| formula | symmetry | functional | hole-band spin splitting [meV] | conduction band spin-splitting energy [meV] | spin-splitting coefficient α for conduction electrons [eV Å] |
|---|---|---|---|---|---|
| ordered InSe₀.₅S₀.₅ | P3m1 | r²SCAN + SOC | 20 | 0.00 | 0.20 |